Within DFT (PBE), In8P7As (R3) is found to have an enthalpy of formation of -0.12 eV atom⁻¹.

CdAl2Se4 (Fd-3m) was studied in MACE-MPA-0+D3(BJ) (machine-learned potential), where its enthalpy of formation equals -0.80 eV atom⁻¹.

PtCo2RuSi8 (Pmmm) was studied in DFT (PBE) (remark: doubtful: it includes the strain energy of another functional's geometry), where its enthalpy of formation equals -0.36 eV atom⁻¹.

ZrSi3C4 (P3m1) was studied in DFT (LDA) (remark: doubtful: it includes the strain energy of another functional's geometry), where its enthalpy of formation equals -0.07 eV atom⁻¹.

Ge2Sc2Se5 (P-3m1) was studied in r²SCAN+rVV10 (remark: doubtful: it includes the strain energy of another functional's geometry), where its enthalpy of formation equals -1.12 eV atom⁻¹.

Measurements on AlAs (F-43m) find a formation enthalpy of -27 kcal/mol. Within r²SCAN+D3(BJ), AlAs (Cmcm) (remark: doubtful: it includes the strain energy of another functional's geometry) is found to have an enthalpy of formation of -0.27 eV atom⁻¹.

Within PBE+D3(BJ), WVS4 (P-6m2) is found to have an enthalpy of formation of -0.97 eV atom⁻¹.

Within DFT (PBEsol), Sr3ZrSn2O9 (Pmm2) is found to have an enthalpy of formation of -2.63 eV atom⁻¹.

CuCo5S8 (F-43m) was studied in vdW-DF-C09, where its enthalpy of formation equals -0.67 eV atom⁻¹.

Within MACE-MPA-0 (machine-learned potential), BiTaO4 (I41/a) is found to have an enthalpy of formation of -2.38 eV atom⁻¹.

Within rSCAN, Pb3C2Ge (P3m1) (remark: doubtful: it includes the strain energy of another functional's geometry) is found to have an enthalpy of formation of 1.16 eV atom⁻¹.

MgZn3O4 (Cm) (Cm order with 46% unlike pairs) was studied in DFT (PBEsol), where its enthalpy of formation equals -1.80 eV atom⁻¹.

Measurements on VO2 (P21/c) find a formation enthalpy of -713 kJ/mol, or -2.46 eV/atom (298 K). Within DFT (PBEsol), VO2 (Imma) (remark: doubtful: it includes the strain energy of another functional's geometry) is found to have an enthalpy of formation of -2.40 eV atom⁻¹.

In experiments on ZrSiO4 (zircon, I41/amd), the formation enthalpy is -3.5125 eV/atom (298 K). ZrSiO4 (P-4m2) was studied in DFT (PBEsol), where its enthalpy of formation equals -2.69 eV atom⁻¹.

Pd4GeSi (C2/m) was studied in optB86b-vdW, where its enthalpy of formation equals -0.50 eV atom⁻¹.

Within PET-OMat-S (machine-learned potential), Al3Ir (R-3m) is found to have an enthalpy of formation of -0.35 eV atom⁻¹.

Experiment gives InF3 (R-3c) a formation enthalpy of -1189.9 kJ/mol, or -3.0831 eV/atom (298 K). InF3 (R-3c) (started as R-3c) was studied in vdW-DF-C09, where its enthalpy of formation equals -2.53 eV atom⁻¹.

Within DFT (PBE), Al6N5P (Cm) (remark: doubtful: it includes the strain energy of another functional's geometry) is found to have an enthalpy of formation of -1.12 eV atom⁻¹.

In2AsF (P4/nmm) was studied in DFT (PBEsol), where its enthalpy of formation equals -0.79 eV atom⁻¹.

Within MACE-MPA-0+D3(BJ) (machine-learned potential), InY3N4 (C2/c) is found to have an enthalpy of formation of -1.38 eV atom⁻¹.

Within DFT (PBEsol), Ga5P3As2 (R3m) (remark: doubtful: it includes the strain energy of another functional's geometry) is found to have an enthalpy of formation of -0.35 eV atom⁻¹.

Within PET-OMat-S (machine-learned potential), Ni5Co3Ge2Si2 (P3m1) is found to have an enthalpy of formation of -0.32 eV atom⁻¹.

Within PET-MAD-S 1.6 (machine-learned potential), WZrS4 (Pc) is found to have an enthalpy of formation of -1.01 eV atom⁻¹.

Within PET-OMAD-S+D3(BJ) (machine-learned potential), Ga3AlB4N4As4 (P-6m2) is found to have an enthalpy of formation of 0.10 eV atom⁻¹.

CdB4Ge (Pmmm) was studied in rSCAN (remark: doubtful: it includes the strain energy of another functional's geometry), where its enthalpy of formation equals 0.58 eV atom⁻¹.

Within RPBE, LaYTa2O8 (C2) (remark: doubtful: it includes the strain energy of another functional's geometry) is found to have an enthalpy of formation of -3.04 eV atom⁻¹.

Mg2KRbF6 (Fm-3m) was studied in SevenNet-l3i5 (machine-learned potential), where its enthalpy of formation equals -3.31 eV atom⁻¹.

Within PET-OMAD-S (machine-learned potential), BiAsTe (P3m1) (remark: doubtful: it includes the strain energy of another functional's geometry) is found to have an enthalpy of formation of -0.05 eV atom⁻¹.

Experimentally, TiFeO3 (ilmenite, R-3) has a formation enthalpy of -1231.9 kJ/mol, or -2.5537 eV/atom (298 K, internally consistent dataset, optimised value). Within DFT (PBEsol), TiFeO3 (R3c) is found to have an enthalpy of formation of -2.27 eV atom⁻¹.

Within DFT (PBE), Al2GaBr9 (P-3m1) is found to have an enthalpy of formation of -0.74 eV atom⁻¹.

Within DFT (LDA), LiPtIn2 (Fm-3m) (remark: doubtful: it includes the strain energy of another functional's geometry) is found to have an enthalpy of formation of -0.56 eV atom⁻¹.

Within PBE+U, MnCa4O6 (R-3c) is found to have an enthalpy of formation of -2.96 eV atom⁻¹.